triclinic Tl3GeTe3(2 0 3) [P-1, #2] by r2SCAN+rVV10 => surface energy 0.3 J/m2